1. Bi2 K1 Na2 Rb3 (P3m1), Te_Bi (site 1 of 2), 1-in-8 replacement: DFT-r2SCAN substitution energy -1.03 eV
2. Ge5 Se2 Sn2 Te5 (Cm), I_Se (next to 6 Ge), 1-in-6 replacement: WC (remark: doubtful: it includes the strain energy of another functional's geometry) substitution energy 0.61 eV
3. NbRu2Al (Fm-3m), Ga substituting for Ru, 1 in 16: rVV10 (remark: doubtful: it includes the strain energy of another functional's geometry) substitution energy 1.94 eV
4. tetragonal lanthanum vanadate (I4_1/amd), K_La, 1-in-6 replacement: TM (remark: doubtful: it includes the strain energy of another functional's geometry) substitution energy 10.03 eV
5. Ga2 P1 Ti6 (P-62m), Hf_Ti (12-fold site), 1-in-18 replacement: MS-B86bl (remark: doubtful: it includes the strain energy of another functional's geometry) substitution energy 0.39 eV
6. Pd1 Si1 Zr1 (Pnma), Y_Zr, 1-in-8 replacement: r2SCAN-L (remark: doubtful: it includes the strain energy of another functional's geometry) substitution energy 0.23 eV
7. Pt2 Si3 (P6_3/mmc), Ni_Si (4-fold site), 1-in-18 replacement: DFT-HSE06 (remark: doubtful: it includes the strain energy of another functional's geometry) substitution energy 0.49 eV
8. Al2 Co2 Ti1 (R3m), Ga_Co (next to 6 Al and 6 Co), 1-in-14 replacement: DFT-PBEsol substitution energy 0.45 eV
9. CsCl-type LiPb, Ag_Pb, 1-in-16 replacement: AM05 (remark: doubtful: it includes the strain energy of another functional's geometry) substitution energy 0.34 eV
10. hexalithium uranate (R-3m), N_O, 1-in-24 replacement: DFT-HSE06 (remark: doubtful: it includes the strain energy of another functional's geometry) substitution energy 5.72 eV
11. wurtzite-stannite Cu2CdSiSe4, Ru_Cd, 1-in-4 replacement: PET-OMat-S (machine-learned potential) substitution energy 2.77 eV
12. Zr2NbRh (P4/mmm), Pd substituting for Rh, 1 in 8: r2SCAN+rVV10 substitution energy 0.23 eV
13. BaGa3Al4 (P4/mmm), Si substituting for Ga (8-fold site), 1 in 24: DFT-PBEsol substitution energy 0.18 eV
14. Ca1 Sn2 Sr1 Zn2 (P3m1), Sc_Sr, 1-in-4 replacement: DFT-HSE06 (remark: doubtful: the cells may differ in a second way, such as a distortion that only some of them made, so their differences needn't come from the stated change) substitution energy 1.09 eV
15. niobium monoxide (Pm-3m), S_O, 1-in-12 replacement: OFR2 (remark: doubtful: it includes the strain energy of another functional's geometry) substitution energy 4.14 eV
16. Ga4NP2As (Cm), Si substituting for P (site 2 of 4), 1 in 12: DFT-PBEsol substitution energy 1.58 eV
17. ordered Sn0.25Si0.25Ge0.5 (P3m1), Al_Sn (site 1 of 4), 1-in-12 replacement: DFT-r2SCAN substitution energy -0.37 eV
18. Sc3Rh4Ga (R-3m), Al substituting for Ga, 1 in 4: MACE-MPA-0 (machine-learned potential) substitution energy -0.44 eV
19. δ-Pd2Al3 (P-3m1), Tl_Al (11-fold site), 1-in-27 replacement: DFT-HSE06 substitution energy 1.57 eV
20. Ag1 Cu2 Pt1 (P4/mmm), Pd_Ag, 1-in-8 replacement: SevenNet-l3i5 (machine-learned potential) substitution energy -0.59 eV
21. ordered Ge0.125Si0.875 (Pmn2_1), In_Ge, 1-in-4 replacement: MS-B86bl (remark: doubtful) substitution energy 1.50 eV
22. N4 Ta1 Ti2 Zr1 (P2/m), O_N (next to 2 Ta, 3 Ti and 1 Zr), 1-in-16 replacement: DFT-HSE06 substitution energy -1.54 eV
23. Ga2 Mo1 Ti3 (P4/mmm), In_Ga, 1-in-8 replacement: PET-OMat-S (machine-learned potential) substitution energy 0.73 eV
24. NbMoCr4 (F-43m), Re substituting for Mo, 1 in 4: AM05 (remark: doubtful: it includes the strain energy of another functional's geometry) substitution energy -0.16 eV
25. Ga7 N3 P4 (Cm), Si_Ga (site 4 of 7), 1-in-21 replacement: SOGGA substitution energy -0.33 eV
26. Mo2GaC MAX phase, Si_C, 1-in-8 replacement: DFT-r2SCAN substitution energy 2.13 eV
27. tetragonal spinel GeCu2O4, Se_O, 1-in-16 replacement: SevenNet-0 (machine-learned potential) substitution energy 2.26 eV
28. indium dibromide (Pnna), Ga_In (4-fold site), 1-in-16 replacement: r2SCAN+SOC (remark: doubtful: it includes the strain energy of another functional's geometry) substitution energy -0.02 eV
29. As1 Ga1 In1 N1 (Cm), P_N (next to 1 Ga and 3 In), 1-in-8 replacement: DFT-HSE06 (remark: doubtful: it includes the strain energy of another functional's geometry) substitution energy -0.70 eV
30. Pt7Al (Fm-3m), Hg substituting for Al, 1 in 4: DFT-PBEsol substitution energy 2.38 eV
31. Ag3 Sb1 Se3 (R-3), P_Sb, 1-in-4 replacement: DFT-PBEsol substitution energy 1.11 eV
32. As1 In3 N1 P1 (Cm), S_P (site 1 of 2), 1-in-6 replacement: GAM (remark: doubtful: it includes the strain energy of another functional's geometry) substitution energy -0.44 eV